DFT results

the aqueous cleavage of the Si-H bond of SiH(SiH3)F-H (a cluster model of silicon) by water, 3 further explicit waters, in pure water, associative path by LC-ωPBE-D3(BJ)/SMD//B3LYP-D4 (remark: this method missed its lab check) => G(reactant complex) − G(separated reactants) at 25 °C 17.9 kJ mol⁻¹, Gibbs free energy of the intermediate (adduct) relative to the separated reactants at 25 °C 61.7 kJ mol⁻¹, G_rel of the second TS (Si–H bond rupture with H transfer, 25 °C, zero at the isolated reactants) 71.4 kJ mol⁻¹, relative Gibbs energy of the post-reaction complex (25 °C, separated reactants as zero) -65.2 kJ mol⁻¹
the aqueous cleavage of the Sn-O bond of Sn(OH)3-OSn(OH)3 (a cluster model of SnO2) by HF2⁻ with NH4⁺, 3 further explicit waters, etchant at 1 mol/L, its parts already together, a path on which the metal first binds the new group by PBE0-D3(BJ)/SMD//B3LYP-D4 (remark: this method missed its lab check; includes the metal's uptake of water; the metal may hold too few waters; forms with a further bridge, which can be much lower, were left out) => G(reactant complex) − G(separated reactants) at 25 °C -76.1 kJ mol⁻¹, Gibbs free energy of the first transition state (Sn-F bond formation and H transfer) relative to the separated reactants at 25 °C -57.8 kJ mol⁻¹, free-energy difference at 25 °C (first intermediate, with the bond intact and a non-water entering group attached to the metal, minus separated reactants) -107.7 kJ mol⁻¹, G_rel(TS2) at 25 °C (Sn–F bond making, isolated reactants = 0) -70.9 kJ mol⁻¹, Gibbs free energy of the second intermediate (bond intact, new non-water ligand on the metal) relative to the separated reactants at 25 °C -126.3 kJ mol⁻¹, ΔG(separated reactants → Sn-O cleavage TS3) at 25 °C -79.3 kJ mol⁻¹
the aqueous cleavage of the Si-H bond of Si-H at a corner of a ten-atom cage cut from silicon and capped with H, as on a (111) face (a cluster model of silicon) by NH2O⁻, 3 further explicit waters, etchant at 1 mol/L, associative path by r2SCAN-D4/SMD//B3LYP-D4 (remark: this method missed its lab check) => G(reactant complex) − G(separated reactants) at 25 °C 23.0 kJ mol⁻¹, ΔG‡(TS1) vs. separated reactants (Si–O formation, 25 °C) 33.9 kJ mol⁻¹, free energy of intermediate 1 (adduct) at 25 °C with respect to the separated reactants 8.0 kJ mol⁻¹, G(TS2) − G(separated reactants) for the Si–H bond-breaking step at 25 °C 98.4 kJ mol⁻¹, ΔG(IM2) relative to isolated reactants (bond cleaved, new group on central atom, T = 25 °C) 74.5 kJ mol⁻¹, Gibbs free energy change at 25 °C from the isolated reactants to the third transition state (transfer of hydrogen) 75.2 kJ mol⁻¹
reaction of the OH⁻ anion with Si(GeH3)(OH)F–GeH3 (model compound for SiGe) that cleaves the Si–Ge linkage in water, plus 3 explicit H2O, etchant conc. 1 M, proceeding associatively by r2SCAN-D4/SMD//B3LYP-D4 (remark: this method missed its lab check) => G(reactant complex) − G(separated reactants) at 25 °C -26.7 kJ mol⁻¹, Gibbs free energy of the first transition state (Si-O bond formation and 2 H transfers) relative to the separated reactants at 25 °C 12.8 kJ mol⁻¹, free energy of intermediate 1 (adduct) at 25 °C with respect to the separated reactants -21.8 kJ mol⁻¹, G(TS2) − G(separated reactants) for the Si–Ge bond-breaking step at 25 °C -19.1 kJ mol⁻¹, ΔG(IM2) relative to isolated reactants (bond cleaved, new group on central atom, T = 25 °C) -49.3 kJ mol⁻¹, Gibbs free energy change at 25 °C from the isolated reactants to the third transition state (transfer of hydrogen) -52.7 kJ mol⁻¹
breaking of the Nb-O bond in a cluster model of Nb2O5, NbO(OH)2-ONbO(OH)2, on reaction with F⁻ in the aqueous phase, 3 additional explicit H₂O, etchant at 1 mol L⁻¹, path starting with binding of the new group at the metal center by PBE0-D3(BJ)/SMD//B3LYP-D4 (remark: this method missed its lab check; includes the metal's uptake of water; the metal may hold too few waters; forms with a further bridge, which can be much lower, were left out) => G(reactant complex) − G(separated reactants) at 25 °C -8.0 kJ mol⁻¹, ΔG‡(TS1) vs. separated reactants (Nb–F formation, 25 °C) 4.0 kJ mol⁻¹, ΔG of the intermediate vs. separated reactants (bond intact, new ligand other than H2O on the metal, 25 °C) -36.0 kJ mol⁻¹, relative Gibbs energy of the post-reaction complex (25 °C, separated reactants as zero) -8.4 kJ mol⁻¹
aqueous-phase scission of the tin–oxygen bond in Sn(OH)-OSnOH (a molecular model for SnO) by HF, 3 additional explicit H₂O, etchant at 1 mol L⁻¹, path starting with binding of the new group at the metal center by ωB97M-V/SMD//B3LYP-D4 (remark: this method missed its lab check; includes the metal's uptake of water; the metal may hold too few waters; forms with a further bridge, which can be much lower, were left out) => G(reactant complex) − G(separated reactants) at 25 °C -86.6 kJ mol⁻¹, ΔG‡(TS1) vs. separated reactants (Sn–F formation, 25 °C) -75.8 kJ mol⁻¹, ΔG of the intermediate vs. separated reactants (bond intact, new ligand other than H2O on the metal, 25 °C) -114.1 kJ mol⁻¹, relative Gibbs energy of the post-reaction complex (25 °C, separated reactants as zero) -86.1 kJ mol⁻¹
Si–H bond breaking in the native-oxide-on-silicon model Si(OSiH3)2(SiH3)–H by the HF2⁻ anion and NH4⁺ cation in aqueous solution, 3 additional explicit water molecules, 1 M preassociated etchant, associative pathway by LC-ωPBE-D3(BJ)/SMD//B3LYP-D4 (remark: this method missed its lab check) => G(reactant complex) − G(separated reactants) at 25 °C 34.7 kJ mol⁻¹, ΔG‡(TS1) vs. separated reactants (Si–F formation, 25 °C) 53.1 kJ mol⁻¹, Gibbs free energy of the intermediate (adduct) relative to the separated reactants at 25 °C 38.4 kJ mol⁻¹, G_rel of the second TS (Si–H bond rupture with H transfer, 25 °C, zero at the isolated reactants) 66.4 kJ mol⁻¹, relative Gibbs energy of the post-reaction complex (25 °C, separated reactants as zero) -79.9 kJ mol⁻¹
aqueous-phase scission of the zinc–sulfur bond in Zn(OH)(H2O)2-SH (a molecular model for ZnS) by HCl, reactants plus 3 explicit H2O, preformed etchant complex conc. 1 M, incoming group attaches to the metal first by ωB97M-V/SMD//B3LYP-D4 (remark: this method missed its lab check; includes the metal's uptake of water; the metal may hold too few waters) => G(reactant complex) − G(separated reactants) at 25 °C -64.1 kJ mol⁻¹, ΔG‡(TS1) vs. separated reactants (Zn–Cl formation, 25 °C) -48.1 kJ mol⁻¹, ΔG of the intermediate vs. separated reactants (bond intact, new ligand other than H2O on the metal, 25 °C) -77.7 kJ mol⁻¹, G(TS2) − G(separated reactants) for the Zn–S bond-breaking step at 25 °C -16.2 kJ mol⁻¹, relative Gibbs energy of the post-reaction complex (25 °C, separated reactants as zero) -32.1 kJ mol⁻¹